Pt2Si3 [P63/mmc] by rev-vdW-DF2 (remark: has imaginary modes) -> formation energy -0.48 eV atom⁻¹
Ta4N3 [I4/mmm], an ordered alloy by RPBE on r2SCAN geometries -> formation energy -0.75 eV atom⁻¹